Calculated properties

| formula | system | theory | remark | result |
|---|---|---|---|---|
| gas-phase ligand-exchange reaction SiBr4 + Si2H6 → SiHBr3 + SiH3SiH2Br | - | PBE0-D3(BJ)//ωB97X-D3(BJ) | not checked against measurements | ΔHr(T = 298 K) -5.1 kJ/mol |
| the gas-phase reaction Ru(iPr-amd)3 + H2O → Ru(OH)(iPr-amd)2 + HiPr-amd | iPr-amd: N,N'-diisopropylacetamidinato | ωB97M-V//PBE0-D3(BJ) | not checked against measurements | 298 K reaction enthalpy 105.2 kJ/mol; ΔrG (298 K, 1 bar) 77 kJ/mol; ΔrG (500 K, 1 bar) 59 kJ/mol; ΔrG (700 K, 1 bar) 42 kJ/mol |
| insertion reaction MoOCl3 + SiH2 → MoO(SiH2Cl)Cl2 in the gas phase | - | PW6B95-D3(BJ)//ωB97X-D3(BJ) | the same calculation in ωB97M-V missed its lab check on transition metals' reaction enthalpies | ΔHr(T = 298 K) -260.4 kJ/mol |
| the gas-phase reaction Ta(tBu)F4 → TaHF4 + Me2C=CH2 | - | ωB97M-V//PBE0-D3(BJ) | not checked against measurements | 298 K reaction enthalpy 114.9 kJ/mol; ΔrG (298 K, 1 bar) 65 kJ/mol; ΔrG (500 K, 1 bar) 30 kJ/mol; ΔrG (700 K, 1 bar) -5 kJ/mol |
| the gas-phase protolysis IrH(CO)4 + HCOOH → Ir(HCOO)(CO)4 + H2 | - | r²SCAN-D4//ωB97X-D3(BJ) | the same calculation in ωB97M-V missed its lab check on transition metals' reaction enthalpies | ΔHr(T = 298 K) 44.6 kJ/mol |
| gas-phase ligand-exchange reaction GeCl4 + Zn(C2H5)2 → GeCl3CH2CH3 + Zn(C2H5)Cl | - | PW6B95-D3(BJ)//ωB97X-D3(BJ) | not checked against measurements | ΔHr(T = 298 K) -124.9 kJ/mol |
| gas-phase reaction AlH(CH3)2 → Al(CH3)2 + H | - | PBE0-D3(BJ) | not checked against measurements | ΔHr(T = 298 K) 335.2 kJ/mol; ΔS at 298 K and 1 bar 108 J/(mol K) |
| gas-phase reaction MoOF3 + SiH4 → Mo(O)HF2 + SiH3F | - | PBE0-D3(BJ) | not checked against measurements | 298 K reaction enthalpy -38.2 kJ/mol; reaction entropy change at 298 K, 1 bar 5 J/(mol K) |
| gas-phase reaction Rh(thd)(cod) + H2 → RhH(cod) + Hthd | cod: 1,5-cyclooctadiene, thd: 2,2,6,6-tetramethyl-3,5-heptanedionato | PBE0-D3(BJ) | not checked against measurements | 298 K reaction enthalpy 164.7 kJ/mol; reaction entropy change at 298 K, 1 bar 90 J/(mol K) |
| the gas-phase reaction SiH2I2 + H2O → SiHI2(OH) + H2 | - | r²SCAN-D4//PBE0-D3(BJ) | - | 298 K reaction enthalpy -94.8 kJ/mol |
| gas-phase reaction AlH2(CH3) → AlH + CH4 | - | RPBE//PBE0-D3(BJ) | not checked against measurements | ΔHr(T = 298 K) 95.3 kJ/mol |
| the gas-phase ligand exchange InCp + AlCl3 → InCl + AlCpCl2 | - | PW6B95-D3(BJ)//ωB97X-D3(BJ) | not checked against measurements | ΔHr(T = 298 K) 17.2 kJ/mol |
| gas-phase reaction NbF5 + H2O2 → Nb(OOH)F4 + HF | - | PBE0-D3(BJ)//ωB97X-D3(BJ) | the same calculation in ωB97M-V missed its lab check on transition metals' reaction enthalpies | ΔHr(T = 298 K) 9.0 kJ/mol |
| gas-phase reaction GaF3 + HI → GaF2I + HF | - | PBE0-D3(BJ)//ωB97X-D3(BJ) | - | ΔHr(T = 298 K) -56.0 kJ/mol |
| gas-phase oxygen transfer Ru(tmm)(CO)2 + N2O → RuO(tmm)(CO)2 + N2 | tmm: trimethylenemethane | r²SCAN-D4//ωB97X-D3(BJ) | the same calculation in ωB97M-V missed its lab check on transition metals' reaction enthalpies; a species has a lower, rearranged form | ΔHr(T = 298 K) -78.0 kJ/mol |
| the gas-phase reaction Ga(acac) + H2O → Ga(OH) + Hacac | acac: acetylacetonato | ωB97M-V//PBE0-D3(BJ) | not checked against measurements | 298 K reaction enthalpy 52.7 kJ/mol; ΔrG (298 K, 1 bar) 44 kJ/mol; ΔrG (500 K, 1 bar) 38 kJ/mol; ΔrG (700 K, 1 bar) 33 kJ/mol |